Computed values

r2SCAN molecular dynamics run on Si(100)-(2×1), with one Br on each dimer atom, one impact of a neutral 50 eV Ar atom, incident at 55° from the normal, on a line that passes 1.80 Å from Br 2.1 Å above the top and 1.84 Å from Br 2.1 Å above the top, slab at 0 K, depths below the host's highest atom, negative above it (remark: one trajectory, not a mean) finished: ΔE_pot(t = 0.8 fs) = -0.02 eV, ΔE_pot(t = 5 fs) = -0.03 eV, ΔE_pot(t = 9.2 fs) = -0.03 eV, ΔE_pot(t = 13.4 fs) = -0.02 eV, ΔE_pot(t = 17.6 fs) = 0.10 eV, ΔE_pot(t = 21.8 fs) = 0.80 eV
r2SCAN molecular dynamics run on 4H-SiC(0001), with one H on each top Si atom, recoil ejection of C from the surface, kick along the outward normal to the C atom, which has 4 C-Si bonds to the surface and lies 2.10 Å below the highest atom, 0.98 nm² cell at 0 K, one trajectory after a recoil of 19.71 eV finished: ΔE_pot(t = 3.08 fs) = 2.03 eV, ΔE_pot(t = 6.42 fs) = 4.78 eV, ΔE_pot(t = 9.5 fs) = 7.03 eV, ΔE_pot(t = 13.89 fs) = 9.49 eV, ΔE_pot(t = 18.87 fs) = 12.12 eV, ΔE_pot(t = 25.56 fs) = 14.71 eV
r2SCAN molecular dynamics run on free sheet of graphene, one impact of a neutral 5 eV F atom, incident along the normal, aimed at a point 0.1 Å from the highest C atom, on a line that passes 0.10 Å from C at the top and 1.36 Å from C at the top, slab at 0 K, depths below the host's highest atom, negative above it (remark: the total energy wasn't well conserved; one trajectory, not a mean) finished: ΔE_pot(t = 1.1 fs) = -1.29 eV, ΔE_pot(t = 8.9 fs) = -1.56 eV, ΔE_pot(t = 16.7 fs) = -1.40 eV, ΔE_pot(t = 24.7 fs) = 3.11 eV, ΔE_pot(t = 32.6 fs) = 0.40 eV, ΔE_pot(t = 53 fs) = 1.33 eV
r2SCAN molecular dynamics run on GaAs(100)-(2×2), ending in As-S pairs, recoil ejection of S from the surface, kick along the outward normal to the S atom, which has 2 S-Ga and 1 S-As bonds to the surface and lies 0.35 Å below the highest atom, 1.28 nm² cell at 0 K, one trajectory after a recoil of 7.263 eV finished: ΔE_pot(t = 93.7 fs) = 5.59 eV, ΔE_pot(t = 117.76 fs) = 5.62 eV, ΔE_pot(t = 142.9 fs) = 5.63 eV
r2SCAN molecular dynamics run on p(2×2) buckled-dimer model of the bare Si0.5Ge0.5(100) surface, one impact of a neutral 50 eV Ar atom, impact at θi = 55°, aimed 1.65 Å off the topmost Ge and 1.99 Å off Ge lying 1.5 Å below the top, slab held at 0 K, depths counted downward from the highest host atom, negative above it (remark: one trajectory, not a mean) finished: ΔE_pot(t = 26.7 fs) = 4.18 eV, ΔE_pot(t = 31.1 fs) = 2.99 eV, ΔE_pot(t = 42.9 fs) = 10.73 eV, ΔE_pot(t = 50.1 fs) = 9.95 eV, ΔE_pot(t = 75.9 fs) = 9.37 eV, ΔE_pot(t = 96.2 fs) = 6.93 eV
r2SCAN molecular dynamics run on initially clean Al(111) with 1.2 Cl atoms added per nm², recoil ejection of Cl from the surface, outermost Cl atom with 1 Cl-Al bond to the surface, 4.799 eV recoil along the outward surface normal, 0.83 nm² cell, 0 K, single trajectory (remark: the fragment may still share charge with the slab where its flight was stopped) finished: ΔE_pot(t = 104.15 fs) = 3.60 eV
r2SCAN molecular dynamics run on unsupported monolayer h-BN, one impact of a neutral 5 eV Cl atom, θ = 0°, impact point 0.1 Å from the uppermost B atom, impact parameter 0.10 Å to a top-level B and 1.38 Å to a top-level N, Ts = 0 K, depth positive below the highest host atom, negative above (remark: one trajectory, not a mean) finished: ΔE_pot(t = 1.3 fs) = -0.24 eV, ΔE_pot(t = 13.1 fs) = -0.29 eV, ΔE_pot(t = 24.9 fs) = 0.02 eV, ΔE_pot(t = 39.2 fs) = 2.82 eV, ΔE_pot(t = 41.2 fs) = 3.03 eV, ΔE_pot(t = 81.5 fs) = 2.18 eV
r2SCAN molecular dynamics run on α-quartz SiO2(0001), 9.7 geminal silanols/nm², after OH → Cl exchange of 6.3 per nm², one impact of a neutral 25 eV Ar atom, θ = 0° from the surface normal, impact parameter b = 1.52 Å (Cl, height 0.7 Å) and 1.33 Å (O, depth 2.2 Å), T_slab = 0 K, depth = 0 at the topmost host atom, negative above (remark: one trajectory, not a mean) finished: ΔE_pot(t = 478.9 fs) = 4.75 eV, ΔE_pot(t = 519.4 fs) = 4.51 eV, ΔE_pot(t = 559.9 fs) = 3.91 eV
r2SCAN molecular dynamics run on bare monoclinic HfO2(-111), one impact of a neutral 25 eV N atom, incident along the normal, on a line that passes 0.80 Å from O 1.2 Å below the top and 1.59 Å from Hf 1.2 Å below the top, slab at 0 K, depths below the host's highest atom, negative above it (remark: the total energy wasn't well conserved; one trajectory, not a mean) finished: ΔE_pot(t = 18.6 fs) = 9.19 eV, ΔE_pot(t = 23.1 fs) = 5.68 eV, ΔE_pot(t = 64.1 fs) = 14.30 eV, ΔE_pot(t = 130.4 fs) = 11.36 eV, ΔE_pot(t = 230.6 fs) = 9.40 eV, ΔE_pot(t = 373.3 fs) = 7.53 eV
r2SCAN molecular dynamics run on W(110) surface with θ_O = 0.5 ML in threefold hollow sites and (2×1) order, recoil ejection of WO from the surface, whole WO group kicked away from the surface along its normal, ligands shared with neighbours included, 10 W-W and 2 O-W surface bonds, W 1.20 Å below the topmost atom, 1.13 nm² slab cell at 0 K, single trajectory, 10.74 eV recoil finished: ΔE_pot(t = 202.41 fs) = 9.42 eV, ΔE_pot(t = 268.41 fs) = 9.35 eV, ΔE_pot(t = 349.4 fs) = 9.72 eV
r2SCAN molecular dynamics run on rearranged form of bare β-Ga2O3(010), then modified (O replaced by 2 Cl: 2.9 per nm²), recoil ejection of Cl from the surface, kick along the outward normal to the Cl atom, which has 1 Cl-Ga bond to the surface and is outermost, 1.37 nm² cell at 0 K, one trajectory after a recoil of 5.041 eV finished: ΔE_pot(t = 10.12 fs) = 0.83 eV, ΔE_pot(t = 22.29 fs) = 2.03 eV, ΔE_pot(t = 37.25 fs) = 2.99 eV, ΔE_pot(t = 55.08 fs) = 3.64 eV, ΔE_pot(t = 82.08 fs) = 4.06 eV, ΔE_pot(t = 118.08 fs) = 4.24 eV
r2SCAN molecular dynamics run on initially clean Cu(111) with 13.7 H atoms added per nm², recoil ejection of CuH from the surface, recoil of 5.716 eV along the outward normal given to the entire CuH group with the ligands it shares with neighbours, 9 Cu–Cu, 2 Cu–H and 2 H–Cu surface bonds, Cu 0.79 Å beneath the top atom, cell area 0.66 nm², 0 K, one trajectory finished: ΔE_pot(t = 132.57 fs) = 5.03 eV, ΔE_pot(t = 180.97 fs) = 5.18 eV